the ZrSe2/Ga2Se3 heterobilayer with polar α-In2Se3-type Ga2Se3 (1×1 on 1×1 cells, the polar layer strained to fit, the polar layer's dipole towards ZrSe2, which lies on its fourfold side) was studied in optB86b-vdW (remark: not checked against measurements; rough, as the gap is nearly or fully closed), where its E_VBM(ZrSe2) − E_VBM(polar layer) equals -0.396 eV, its valence band edge Ev of ZrSe2 referenced to the vacuum level beneath the polar layer equals -6.458 eV and its conduction band minimum of ZrSe2 relative to the vacuum level below the polar layer equals -6.064 eV.

interstitial oxygen in amorphous InGaZnO4 (charge 0, as a peroxide ion, with O bonded to In at 2.12 Å, In at 2.16 Å, and O bonded to In at 2.11 Å) was studied in r²SCAN (remark: a learned potential made the glass), where its d(O–O) equals 1.481 angstrom, its highest harmonic vibrational frequency of the defect atoms (host fixed) equals 879 cm⁻¹ and its average net Bader charge on that O equals -0.70 e.

gaseous Si(allyl)Cl3 (name: (allyl)trichlorosilane) was studied in ωB97M-V//ωB97X-D3(BJ), where its cation relaxation energy (E_relaxed − E_neutral geometry) equals -0.53 eV.

Within PBE0-D3(BJ)//ωB97X-D3(BJ), the gas-phase dissociative electron attachment e⁻ + BH2(NHtBu) → BH2⁻ + NHtBu (remark: not checked against measurements; a ground state's spin is unsure) is found to have a thermochemical onset at 0 K of 5.32 eV.

Ru(Me-amd)(CO) adsorbed on Ru(10-15) (Me-amd: N,N'-dimethylacetamidinate) was studied in rev-vdW-DF2, where its d_min(Ru_ads-Ru_surf) equals 2.45 angstrom, its shortest N-Ru distance (adsorbate N, surface Ru) equals 2.10 angstrom, its shortest C-Ru distance (adsorbate C, surface Ru) equals 2.07 angstrom, its length of the Ru–N bond in the adsorbed state equals 2.17 angstrom, its longest intra-adsorbate C-N bond length equals 1.48 angstrom and its C–C bond length in the adsorbate equals 1.50 angstrom.

a periodic stack of TiO2 and SiO2 (001) layers sharing one rutile lattice (2 and 2 cation planes in turn, stress-free, space group P-421m, the ideal rutile cell's axes a ≤ b) was studied in r2SCAN+rVV10 (remark: this method missed its lab check; functionals disagree on whether it's polar; undoped rutile TiO2 comes out much too soft), where its polar soft-mode frequency ωSM along a equals 68 cm⁻¹, its polar soft-mode frequency ωSM along b equals 68 cm⁻¹, its soft-mode wavenumber along c equals 391 cm⁻¹, its ratio of the soft-mode dielectric strength to the ionic permittivity along a equals 0.94, its proportion of the ionic dielectric response along b arising from the soft phonon equals 0.94 and its c-axis soft-mode contribution normalized to the c-axis ionic dielectric constant equals 0.88.

As on Si's site next to N on O's site in α-quartz SiO2 (P3221) (charge 0) was studied in r²SCAN (remark: such values missed their lab check), where its initial-state O 1s BE shift vs. pristine bulk (one atom at 2.2 Å from the defect center, lower-valued of 2 distinct environments there) equals 0.74 eV, its initial-state O 1s core-level shift (CLS, binding-energy scale) from pristine bulk for one atom in the shell 2.2 Å from the defect center, higher in value of the shell's 2 site classes equals 0.80 eV, its initial-state O 1s core-level binding energy shift relative to the pristine crystal for an atom 2.3 Å from the defect center equals 0.81 eV, its initial-state Si 2p core-level binding energy shift relative to the pristine crystal for an atom 2.3 Å from the defect center equals -0.52 eV, its initial-state O 1s core-level binding energy shift relative to the pristine crystal for an atom 3.0 Å from the defect center equals -0.19 eV and its initial-state Si 2p core-level binding energy shift relative to the pristine crystal for an atom 3.2 Å from the defect center equals 0.23 eV.

Bis(ethylcyclopentadienyl)ruthenium adsorbed on a full inhibitor layer of benzenethiol (bound by PhSH → C6H5S* + ½ H2; 5.4 per nm²) on bare Cu(111) (1.48 nm² cell) was studied in transition-state theory on r2SCAN+rVV10 (remark: not checked against measurements; with estimated vibrations), where its decadic logarithm of the molecular desorption rate constant in s⁻¹ at 150 °C equals 12.3.

Within r2SCAN+rVV10, wurtzite ZnO with Sr on 16.7% of the cation sites (stress-free, one quasi-random Zn40Sr8O48 cell) is found to have a Q_Bader(Zn), mean of 1.27 e, a Q_Bader(Sr), mean of 1.55 e and a Q_Bader(O), mean of -1.32 e.

Ta(CH3O)5* + H* → Ta(CH3O)4* + CH3OH* on Al-terminated Al3Ta(110) was studied in optB88-vdW//rev-vdW-DF2 (remark: this method puts whole depositions too far uphill), where its ΔE of reaction with adsorbates at infinite separation equals 0.75 eV.

Within r2SCAN+rVV10, Ge-doped t-ZrO2 (P42/nmc, 6.25% Ge on cation sites) (clamped to the polar phase's (001) plane at -1% biaxial strain, in its own lowest orientation, one quasi-random Zr30Ge2O64 cell) is found to have a cell volume per cation of 33.31 Å³ and an average in-plane stress (positive = tensile, negative = compressive) of -2.5 GPa.

SiH3OH* → SiH2OH* + H* on Mo(110) was studied in optB88-vdW//rev-vdW-DF2 (remark: not checked against measurements), where its ΔE of reaction with adsorbates at infinite separation equals -0.35 eV.

Within one-shot HSE06 on r2SCAN+rVV10 orbitals and geometries, a free-standing (001) film of 6 cation layers cut from polar orthorhombic (Pca21) ZrO2 (polar axis c, with 3 H2O taken up on each face per 27 Å² cell, faces named by its polarization as cut) (remark: not checked against measurements; the film left that phase as it relaxed, and what it became depends on the search) is found to have a slab energy in excess of the bulk crystal and free H2O at 0 K, divided by the total area of both surfaces of -0.424 J m⁻² and a total energy referenced to the bulk monoclinic (P21/c) crystal and isolated H2O molecules at T = 0 K of -55.2 meV per cation.

the gas-phase dissociative electron attachment e⁻ + AsMe2(SMe) → AsMe2 + SMe⁻ was studied in B2GP-PLYP-D3(BJ)//ωB97X-D3(BJ) (remark: not checked against measurements), where its thermochemical onset at 0 K equals 0.86 eV.

the fcc Cu(111) / ~10 Å melt-quenched Ta3SiN2 / fcc Cu(111) junction (the lowest in energy of 3 small samples, listed from the bottom up, close-packed rows parallel, the two leads twinned) was studied in r²SCAN (remark: a learned potential made the glass), where its net sheet charge density of the lower Cu (Bader partitioning) equals -1.4 e/nm², its net Bader charge per unit area of the Ta3SiN2 equals 4.1 e/nm² and its net Bader charge per unit area of the upper Cu equals -2.6 e/nm².

gaseous RhCl(CO) was studied in r2SCAN-D4//ωB97X-D3(BJ) (remark: the singlet is spin-contaminated, so the true gap may be twice this), where its ΔEST (singlet minus triplet) equals 25.5 kJ mol⁻¹.